Calculated properties

Task: estimate the PBEsol on r²SCAN geometries result for one impact of a neutral 35 eV Ar atom on restructured form of amorphous SiO₂ with F (incident along the normal, aimed at a point 0.1 Å from the highest atom, which is F, on a line that passes 0.10 Å from F 0.8 Å above the top and 1.02 Å from Si 0.4 Å below the top, slab at 0 K) (remark: not checked against measurements; a longer run might end differently; the slab is thin for this impact; one trajectory, not a mean; a learned potential made the glass).
Answer: lasting energy change (of the relaxed slab and whatever left it, at rest, over the untouched slab and the free projectile) 4.33 eV

Task: estimate the DFT-r2SCAN result for one impact of a neutral 50 eV Ar atom on reconstructed β-Si₃N₄(0001) surface, free of adsorbates (impact at θi = 55°, aimed 0.82 Å off N lying 0.5 Å below the top and 1.53 Å off Si lying 1.9 Å below the top, slab held at 0 K) (remark: not checked against measurements; one trajectory, not a mean).
Answer: lasting energy change (of the relaxed slab and whatever left it, at rest, over the untouched slab and the free projectile) 5.68 eV

Q: What does RPBE on r²SCAN geometries give for one impact of a neutral 25 eV Ar atom on fluorinated m-HfO₂(1̄11) holding 18.3 F/nm², after 4.6/nm² exchanges of O for 2 F (impinging along the normal, aimed 0.1 Å from the highest Hf, with the line 1.35 Å from an F atom 1.2 Å over the top and 1.67 Å from an F atom 1.0 Å over the top, surface at 0 K) (remark: not checked against measurements; one trajectory, not a mean)?
A: The lasting energy change (of the relaxed slab and whatever left it, at rest, over the untouched slab and the free projectile) is 2.52 eV.

Q: What does DFT-r2SCAN give for one impact of a neutral 25 eV Ar atom on Si(100)-(2×1), with one H on each dimer atom, after adding 5.1 HF per nm² (impinging along the normal, aimed 0.1 Å from the highest Si, with the line 1.17 Å from an H atom 1.0 Å over the top and 1.29 Å from an H atom 0.5 Å over the top, surface at 0 K) (remark: not checked against measurements; a longer run might end differently; one trajectory, not a mean)?
A: The lasting energy change (of the relaxed slab and whatever left it, at rest, over the untouched slab and the free projectile) is 2.56 eV.

Task: estimate the r²SCAN+rVV10 on r²SCAN geometries result for one impact of a neutral 75 eV Ar atom on bare Mo(110) (incident along the normal, aimed at a point 0.1 Å from the highest Mo atom, on a line that passes 0.10 Å from Mo at the top and 1.47 Å from Mo 2.1 Å below the top, slab at 0 K) (remark: not checked against measurements; a longer run might end differently; not converged with the k-mesh; one trajectory, not a mean).
Answer: lasting energy change (of the relaxed slab and whatever left it, at rest, over the untouched slab and the free projectile) 3.08 eV

Q: What does DFT-r2SCAN give for one impact of a neutral 25 eV Ar atom on GaN(0001), with three Cl for every four top Ga atoms (incident along the normal, aimed at a point 0.1 Å from the highest Ga atom, on a line that passes 1.78 Å from Cl 1.8 Å above the top and 1.85 Å from Cl 1.8 Å above the top, slab at 0 K) (remark: not checked against measurements; one trajectory, not a mean)?
A: The lasting energy change (of the relaxed slab and whatever left it, at rest, over the untouched slab and the free projectile) is 3.54 eV.

Q: What does r²SCAN+rVV10 on r²SCAN geometries give for one impact of a neutral 50 eV Ar atom on clean (111) surface of copper (incident perpendicular to a 0 K slab, targeted 0.1 Å from the uppermost Cu atom, undeflected path passing 0.10 Å from a top Cu atom and 1.36 Å from one 2.1 Å below the top) (remark: not checked against measurements; a longer run might end differently; one trajectory, not a mean; too near zero to tell its sign)?
A: The lasting energy change (of the relaxed slab and whatever left it, at rest, over the untouched slab and the free projectile) is 0.11 eV.

Task: estimate the DFT-r2SCAN result for one impact of a neutral 25 eV Ar atom on Si₀.₅Ge₀.₅(100)-2×1 passivated with one hydrogen atom per dimer atom (θ = 0°, impact point 0.1 Å from the uppermost Si atom, impact parameter 0.50 Å to an H at +1.4 Å and 0.10 Å to an Si at 0 Å relative to the top, Ts = 0 K) (remark: not checked against measurements; a longer run might end differently; not converged with the k-mesh; one trajectory, not a mean).
Answer: lasting energy change (of the relaxed slab and whatever left it, at rest, over the untouched slab and the free projectile) 6.89 eV